Simulation summary

hybrid DFT (HSE06) gives a hydrogen–gallium defect pair (H_i–Ga_Si) in 4H-CSi (4H polytype, charge -1, spin 1/2, on the quasi-cubic site of Si, about Cs symmetry, nucleus: C with 4 Si at 1.88 to 1.91 Å, 2.3 Å from the atom with the most spin) (remark: this charge is never the stable one) a ¹³C Fermi contact term a of 18.9 MHz, a ¹³C anisotropic hyperfine parameter b (A∥ = a + 2b) of 4.21 MHz, a local spin population from Voronoi analysis of 0.037 electrons, a net s-electron spin within the atom's projector augmented-wave sphere of 0.003 electrons and an integrated p spin density inside the atomic PAW sphere of 0.019 electrons.
DFT (LDA) predicts that the tetragonal (P42/nmc) phase of HfO2 doped with Ca on 6.25% of cation sites, with 3.12% of the O sites vacant for charge compensation (clamped to the polar phase's (111) plane at 0% biaxial strain, in its own lowest orientation, one quasi-random Hf30Ca2O62 cell) (remark: the same calculation in r2SCAN+rVV10 missed its lab check; the tetragonal cell is distorted, and is tetragonal only on average) has an energy relative to the polar orthorhombic Pca2_1 film of -16.0 meV per formula unit.
r2SCAN with semicore states gives an O atom (bonded to 1 In and 3 Zn at 1.96 to 2.16 Å) in a-InZnO (In:Zn = 1:5) (defect-free, quenched sample 3) (remark: such values missed their lab check; a learned potential made the glass) a C_Q (e²qQ/h) of ¹⁷O of -2.31 MHz.
BEEF-vdW on rescaled rev-vdW-DF2 geometries predicts that the Si-terminated NiSi2(111) surface covered by a layer of F atoms (9.8 F atoms/nm²) (remark: the same calculation in rev-vdW-DF2 missed its lab check on pure metals; metastable, as a structure with another adatom moved lies lower) has a per-F average adsorption energy relative to gaseous HF minus one-half gaseous H2, negative if exothermic of -1.17 eV.
LAK on r2SCAN geometries gives an O atom (bonded to 1 In and 2 Ga; 2.61 Å from the defect) at an O vacancy (charge +2; the missing O was bonded to 1 In, 1 Ga and 2 Zn; nearest metals Ga at 2.5 Å, In at 2.6 Å, Zn at 2.6 Å, Zn at 3.4 Å and Ga at 3.5 Å) in amorphous In-Ga-Zn-O (In:Ga:Zn = 1:2:1) (remark: such values missed their lab check; a learned potential made the glass) a C_Q (e²qQ/h) of ¹⁷O of 4.34 MHz.
rev-vdW-DF2 gives an ordered monolayer of the alcohol C10H5F17O (R-OH → RO* + H*, R = 1H,1H,2H,2H-perfluorodecyl, H* on a surface anion) on clean rutile TiO2(110) slab (2.09 molecules per nm², 2 per cell) (remark: not checked against measurements; sensitive to the slab's thickness) an average reaction energy per adsorbate (uncoated surface and gas as reference, negative = favourable) of -1.92 eV and a SAM formation energy per area vs the unfunctionalized surface and gas-phase precursor (favorable when negative) of -4.0 eV/nm².
r2SCAN on r2SCAN+rVV10 geometries predicts that a surface Cu atom (bonded to H and 8 Cu, and to Ge of the adsorbate; 0.1 Å above the adsorbate-free surface's top heavy atom; one of 3 alike) beside reacted GeH4 (split into GeH3 (on Cu) and H (on Cu)) on clean (100) surface of copper (coverage 0.99 per nm²) (remark: other products may be lower) has a Cu Bader charge (ground state) of 0.08 e, a Bader charge of Cu with the core hole (hole charge included) of 0.57 e and a max–min spread in initial-state Cu 2p3/2 chemical shifts among like atoms of 0.10 eV.
DD-r2SCAN predicts that a magnesium–germanium defect pair (Mg_C–Ge_C) in cubic diamond (C) (net spin 1 μB at charge -1 and 0 μB at charge -2) (remark: it has rearranged away from the named sites; the pair isn't bound at some charges) has a (-/2-) defect level above the top of the valence band of 5.08 eV and a (-/2-) defect level below the bottom of the conduction band of 0.51 eV.
PBEsol on HSE06 geometries predicts that Si on Ge's site next to a vacancy of Ge in rutile GeO2 (P42/mnm) (charge -2, spin 1, about C1 symmetry, nucleus: O with 3 Ge at 1.88 to 1.93 Å, 2.48 Å from the atom with the most spin) has a ¹⁷O Fermi contact term of -4.23 MHz, a ¹⁷O dipolar hyperfine coupling T (A∥ = a_iso + 2T) of -7.38 MHz, a ¹⁷O quadrupole coupling constant of 6.47 MHz and a local spin population from Voronoi analysis of 0.087 electrons.
rev-vdW-DF2 on r2SCAN+rVV10 geometries gives one triplet O2 molecule in amorphous SiOₓ with x = 1.75 (modelled as Si40O70) (at one cell's bottleneck, in a ring of 7 Si and 7 O atoms, centred 1.99 Å from the nearest atom of the undisturbed glass, closest contact O to O 2.49 Å) (remark: not checked against measurements; the glass is a bond-switching model; the search can miss sites where the gas takes an electron or reacts) a bottleneck energy of the easiest permeation path through the glass, relative to the permeant in vacuum of 0.83 eV and a diffusion activation energy ED (maximum along the most favourable pathway through the glass, measured from the most stable site) of 1.12 eV.
DFT (r2SCAN) predicts that B on Al's site next to a vacancy of N in wurtzite AlN (P63mc) (charge +3, Cs symmetry) has a mean separation of the defect's boron atom from 3 neighbouring nitrogen atoms of 1.528 angstrom and a net integrated spin magnetization of 0 μB.
DFT (r2SCAN) gives a lithium–fluorine defect pair (Li_Ga–F_O) in monoclinic Ga2O3 (charge -1, on the O site with 3 Ga at 1.84 to 1.94 Å and the Ga site with 4 O at 1.84 to 1.87 Å) a Bader partial charge q on one oxygen atom lying 3.5 Å from the defect center of -1.31 e, an O Bader charge (mean of 2 atoms, 3.6 Å from defect centre) of -1.31 e, a Ga Bader charge (mean of 2 atoms, 3.7 Å from defect centre) of 1.98 e and a Bader partial charge q on one gallium atom lying 4.0 Å from the defect center of 1.99 e.
PBEsol on HSE06 geometries predicts that a phosphorus-on-gallium antisite defect (P_Ga) in GaP (charge +1, spin 1/2, about C3v symmetry, nucleus: P with 1 P at 2.25 Å and 3 Ga at 2.39 to 2.43 Å, 3.92 Å from the atom with the most spin, mean of 3 alike) (remark: the isotropic part lacks core polarization; in a test radical the isotropic part was over 25% off the all-electron value) has an isotropic component of the phosphorus-31 hyperfine tensor of 61.2 MHz and a b(³¹P) (A∥ = a + 2b) of 18.2 MHz.
optB88-vdW on rev-vdW-DF2 geometries predicts that an ordered monolayer of the alkyne C8H6 (R-C≡CH → RCC* + ½ H2, R = phenyl) on unfunctionalized TiN(100) (3.2 molecules per nm², 2 per cell) (remark: not checked against measurements) has an average reaction energy per adsorbate (uncoated surface and gas as reference, negative = favourable) of -0.90 eV.
r2SCAN+rVV10 gives wurtzite Al0.67Sc0.33N carrying Hf on the cation sublattice at 2.08% site occupancy and C on the anion sublattice at 2.08% site occupancy (stress-free, one quasi-random Al31Sc16HfCN47 cell, uniform polarization reversal through the layered hexagonal structure) (remark: not checked against measurements) an energy barrier for polarization reversal of 79.4 meV per formula unit, a reaction energy of polarization switching, E_final − E_initial, without dopant rearrangement of 8.3 meV per formula unit and a Ps = ΔP/2 along the c axis of 104.9 μC/cm².
CCSD(T)//ωB97X-D3(BJ) gives the gas-phase dissociative ionization e⁻ + GaMe2Ph → GaMePh + CH3⁺ + 2 e⁻ (remark: not checked against measurements) a thermodynamic threshold (T = 0 K) of 13.12 eV.
LAK on r2SCAN geometries gives an In atom (bonded to 5 O; 3.85 Å from the defect) (the lower in coupling of 2 such) at an O vacancy holding one H (charge +1; as H on metal; the missing O was bonded to 2 In and 1 Ga; nearest metals In at 2.0 Å, Ga at 2.0 Å, In at 2.1 Å, Ga at 3.2 Å and Zn at 3.6 Å) in amorphous In-Ga-Zn-O (In:Ga:Zn = 2:1:2) (remark: such values missed their lab check, which had only other elements; a learned potential made the glass; includes a lasting rearrangement of the glass) a ¹¹⁵In NQCC (C_Q) of -300 MHz.
r2SCAN on PBEsol geometries gives randomly placed Zr atoms on Ta sites in Ta (Im-3m) (12.0 per 100 lattice sites) an approximate percentage of the projected density of states at EF on Ta atoms of 91 % and an approximate percentage of the projected density of states at EF on Zr atoms of 9 %.
ωB97M-V/SMD//B3LYP-D4 predicts that the second intermediate in the aqueous cleavage of the Si-Si bond of Si(OH)3-SiH2SiH3 (a cluster model of silicon) by HF (3 further explicit waters, etchant at 1 mol/L, associative path; at this point: with the bond broken and a new group on the center) has an IAO-derived charge of the silicon center of 2.00 e, a leaving-silicon IAO charge of -0.29 e and a new-bond Si–F Wiberg index of 0.62.
DFT (r2SCAN) predicts that substitutional Cu on Ru sites at the RuAl(110)/O-terminated α-quartz SiO2(0001) coincidence interface (most stable site, one solute atom per 1.26 nm², matched at 10:6 surface cells, rotated by 0°, SiO2 strained by 1.1% and -1%) (remark: an idealized interface, with no sites tried inside the SiO2; the partner has distorted; may not be fully relaxed; the host has moments that may be an artifact; the interface was relaxed in a higher electronic state) has a solute-to-nearest-O distance for the Cu solute of 2.02 angstrom, a solute-to-nearest-Ru distance for the Cu solute of 2.49 angstrom, a solute-to-nearest-Al distance for the Cu solute of 2.50 angstrom, a q_Bader of the Cu solute of -0.18 e and a Cu solute Voronoi volume of 16.0 Å^3.
hybrid DFT (HSE06) gives Si dangling bond back-bonded to two Si and one O near the HfSiO4/Si(001) interface (0.7 Å into the Si from interface 1, the upper (001) face of Si against HfSiO4, total charge -1, reaction: Si-H → H in one of that atom's back bonds) (remark: one path at one site in one model; the end is hardly a minimum; a carrier stays in the bands, so the reacting atoms have another charge; this method missed its lab check) an energy of the transition state relative to the final state of 0.03 eV and an energy difference between final and initial states, E_f − Ei of 1.99 eV.
r2SCAN on r2SCAN+rVV10 geometries predicts that a C atom (in C4H10AlO; bonded to 3 H and Al) of the adsorbed product of the step N-H* + AlMe2(OiPr) → N-AlMe(OiPr)* + CH4 on α-cristobalite SiO2(101) with a surface NH2 density of 4.9 nm⁻² (coverage 0.61 per nm²) (remark: one of several forms of this termination; the surface is metastable, as it has a lower form; the product may have lower forms) has a C Bader charge (ground state) of -0.69 e, a Bader charge of C with the core hole (hole charge included) of -1.33 e and a ΔN_Bader of the adsorbate (core-hole state minus ground state, overestimates charge transfer) of 0.10.
DFT (r2SCAN) gives a Zn atom (bonded to 4 O; 3.51 Å from the defect) at an O vacancy with one H 2.5 Å away (charge -1; as H on metal; the missing O was bonded to 2 In, 1 Ga and 1 Zn; the metals nearest to the vacant site are In at 1.8 Å, In at 1.9 Å, In at 2.7 Å, In at 3.3 Å and Ga at 3.6 Å) in amorphous In-Ga-Zn-O (In:Ga:Zn = 5:1:3) (remark: such values missed their lab check; a learned potential made the glass; it may ionize in a larger cell; metals trap two of the electrons, and in HSE06 such forms are almost never as stable as charge +1) a C_Q(⁶⁷Zn) of 11.7 MHz and a quadrupolar asymmetry of 0.88.
DFT (r2SCAN) predicts that aluminum at the coincidence-lattice interface between the (111) face of Ir and the (0001) face of Ti (one solute atom per 1.02 nm², matched at 16:13 surface cells, rotated by 13.9°, Ti strained by 2.7% and 2.7%) (remark: not checked against measurements; an idealized interface, with no sites tried inside the Ti; the interface's composition is only metastable; a lower structure may exist; the conductor would break within itself first) has a free-surface segregation energy E_seg (substitutional site in bulk Ir → Ti fracture surface, negative if bound) of 1.74 eV.
DFT (r2SCAN) gives a hydrogen–vacancy defect pair (H_i–V_O) in HfO4Zr (Pc) (on the O site with 1 Hf + 2 Zr neighbours at a mean 2.11 Å, net spin 1 μB at charge -2 and 0 μB at charge -3) (remark: one charge would lose its carrier to a band; from an extrapolated curve; such values missed their lab check) a relaxation energy in charge state -3, from the equilibrium geometry of charge state -2 of 0.65 eV and a Huang–Rhys S of the final charge state -3 after a vertical transition at the geometry of charge state -2 of 22.
binary-encounter-Bethe (BEB) theory on G0W0 levels//ωB97X-D3(BJ) predicts that gaseous Pt(CO) (name: carbonylplatinum) (remark: not checked against measurements) has a peak electron-impact total ionization cross section (TICS) of 10.7 Å² and an electron energy at the peak of the ionisation cross section of 76 eV.
LAK ΔSCF on r2SCAN geometries gives a Ti atom (bonded to 5 N at 2.05 to 2.12 Å; 2.3 Å from the defect's centre; in the electrode's outer plane) at an O vacancy (2.2 Å into the monoclinic HfO2(010) from the electrode's outer plane) in a stack of monoclinic HfO2(010) sandwiched between TiN(001) electrodes (remark: atoms' shifts narrowly missed their lab check; one small model of the interface; the stack has a lower, rebuilt form) an EB(Ti 2p, with defect) − EB(Ti 2p, same atom without defect) of -0.16 eV.
rev-vdW-DF2//r2SCAN+rVV10 gives the etch step Br2(g) → Br (on a further Si) + Br (on a further Si), with the surface's Si-Si parted, and Si-H formed (the first reaction of Br2 near the Ge-Si back bond of (*Si)GeBr3) on H-terminated Si(111) (one H per surface Si atom) (1.15 nm² cell) (remark: not checked against measurements) an E_ads = E(surface + reactant) − E(surface) − E(reactant) of -0.44 eV and a product energy relative to the separated reactants of -0.07 eV.
HSE06-D3(BJ)//r2SCAN+rVV10 gives the etch step (*Ge)2(*GeI)GeI + HI(g) → (*Ge)(*GeI)GeI2 + *GeH (HI breaking the Ge-Ge back bond) on Ge(100)-(2×1), with one I on each dimer atom (1.28 nm² cell) (remark: r2SCAN+rVV10 missed its lab check on barriers; a higher saddle may lie on the way; a lower path may exist) an activation energy from the adsorbed state of 2.42 eV, an ETS (relative to separated reactants) of 2.12 eV, a backward activation energy Ea,b of 1.26 eV and an overall energy barrier (largest rise from any state to a later one) of 2.42 eV.
hybrid DFT (HSE06) predicts that an O vacancy with added 2 H near the interface of Hf0.5Zr0.5O2/SiO2 on Si(001) (0.1 Å into the amorphous Hf0.5Zr0.5O2 from interface 2, the first interface of SiO2 with Hf0.5Zr0.5O2) (remark: one site in one model; one charge is only metastable; includes a wider rearrangement of the stack; its depth differs with its charge; this method missed its lab check) has an Et − Ev (+2/+1), Si of 1.84 eV and an Et − Ev (+1/0), Si of -1.38 eV.
DFT (r2SCAN) predicts that an indium-on-phosphorus antisite defect (In_P) in InP (net spin 2 μB at charge 0 and 1 μB at charge -1) (remark: such values missed their lab check) has a free-to-bound emission linewidth at 0 K (hole capture in charge state -1) of 0.13 eV.
HSE06 on r2SCAN geometries gives an O atom (bonded to 2 In and 1 Ga; 2.69 Å from the defect) at an O vacancy holding one H (charge +1; as H on metal; the missing O was bonded to 3 In; nearest metals In at 2.0 Å, In at 2.5 Å, In at 3.2 Å, In at 3.3 Å and Ga at 3.5 Å) in amorphous In-Ga-Zn-O (In:Ga:Zn = 3:2:1) (remark: such values missed their lab check; a learned potential made the glass) a C_Q (e²qQ/h) of ¹⁷O of 5.24 MHz.